First-principles data

Crystal; Space group; Method; Calculated gap between filled and empty levels [eV]
beta-HgS; F-43m; SCAN+rVV10; 0.000